- Ba2SrSi [P4/nmm]: DFT (r2SCAN) formation enthalpy -0.31 eV per atom